Simulation summary

At the HSE06 level, a strontium-on-hafnium substitution adjacent to a fluorine-on-oxygen substitution in ferroelectric orthorhombic hafnium dioxide (charge 0, spin 1/2, on the O site with 3 Hf at a mean 2.10 Å, about C1 symmetry, nucleus: Hf with 7 O at 2.02 to 2.27 Å, 2.08 Å from the atom with the most spin) (remark: this charge is never the stable one; the electron may be partly the host's own; the isotropic part lacks core polarization) shows a ¹⁷⁷Hf Fermi contact hyperfine interaction of -26.0 MHz and a dipolar ¹⁷⁷Hf hyperfine coupling constant T (A∥ = a_iso + 2T) of -0.78 MHz.